- wurtzite GaN with Ca on 16.7% of the cation sites and Si on 16.7% of the cation sites, (0001) film at 0% biaxial strain, one quasi-random Ga32Ca8Si8N48 cell: r2SCAN+rVV10 mass density ρ 5.064 g/cm3, effective IR-active phonon frequency for E ⊥ c 512 cm⁻¹, effective polar optical phonon frequency parallel to the c axis 479 cm⁻¹
- Al3InP4 [#215], Ar(i) defect, an ordered alloy, in the growth that favours it most, with chemical potentials relative to the elements of 0 eV for Ar: r2SCAN with HSE06 band edges (remark: a lower state may be missing; not checked against measurements) formation energy at the VBM for charge state +2 3.61 eV, formation energy at the VBM for charge state +1 4.60 eV, formation energy at the VBM for charge state 0 5.12 eV, formation energy for EF in the middle of the band gap 5.12 eV
- SiH3Cl* → SiH3* + Cl* on Co/Si-terminated CoSi(100) with 0.6 iPr-dad per nm², 1.56 nm² cell, iPr-dad: 1,4-diisopropyl-1,4-diazabutadiene: RPBE//rev-vdW-DF2 reverse activation barrier from the separately adsorbed products 0.59 eV, transition-state level on the energy profile, with the gas-phase reactant as zero -0.27 eV
- an extra B atom in amorphous Ta4N5, mean over cells, no tunneling: r2SCAN + harmonic transition-state theory (remark: not checked against measurements; a most stable site has a host atom moved to another place, and a lower one may have been missed; the chain of hops may not join up in DFT; for H in metallic glasses such barriers are mostly above the measured ones; a learned potential made the glass; may be off by several orders of magnitude) log₁₀[D(25 °C)/(m²/s)] -57.3, log₁₀[D(100 °C)/(m²/s)] -47.1, log₁₀[D(400 °C)/(m²/s)] -29.0
- HfO2 [#29], La(Hf)–Ta(Hf) complex, charge -3, spin 1/2, about C1 symmetry, nucleus: Ta with 6 O at 2.00 to 2.39 Å and 1 Hf at 2.93 Å, part of the defect and with the most spin: DD-PBE0 on HSE06 geometries (remark: transition-metal guests' couplings missed their lab check; the electron may be partly the host's own; the orbital term is left out, and may be large; the isotropic part lacks core polarization) ¹⁸¹Ta anisotropic hyperfine parameter b (A∥ = a + 2b) 44.9 MHz
- sublimation 1/2 In2(tBu)4(C2H6NO)2(s) → InC10H24NO(g) (C2H6NO has SMILES CN(C)[O-]), molecular crystal, space group P-1, 2 formula units per primitive cell, hypothetical packing copied from the Ga analogue: r2SCAN+rVV10//rev-vdW-DF2 (remark: the same calculation in rev-vdW-DF2 missed its lab check on differences between like compounds; the real compound may be bridged, and far less volatile) energy of sublimation in the static-lattice approximation 158.7 kJ/mol, Δ_subH at 298 K (approximated by static Δ_subE − 2RT) 153.7 kJ/mol
- a-InGaZnO (In:Ga:Zn = 2:1:3), O atom (neighbours Zn at 1.96 Å (which has 5 O), Zn at 2.06 Å (4 O), In at 2.17 Å (5 O), In at 2.31 Å (5 O)), defect-free, quenched sample 7, 1 eV broadening, energy scale calibrated to ZnO's measured peak: LAK with a full core hole on r2SCAN geometries (remark: not checked against measurements; a learned potential made the glass) absolute height of the 1st of 3 peaks in the oxygen K-edge absorption spectrum 1.04 Mb, cross section at the 2nd of 3 maxima in the O K-edge NEXAFS 0.93 Mb, σ_peak (O K-edge XAS, peak 3 of 3) 0.46 Mb
- c-Si, V(Si)–Li(i) complex, charge +1, spin 1, about C3v symmetry, nucleus: Si with 4 Si at 2.35 to 2.36 Å, 5.78 Å from the atom with the most spin, mean of 6 alike: HSE06 (remark: the isotropic part lacks core polarization) ²⁹Si isotropic hf coupling (Axx + Ayy + Azz)/3 -3.45 MHz, b(²⁹Si) (A∥ = a + 2b) -1.05 MHz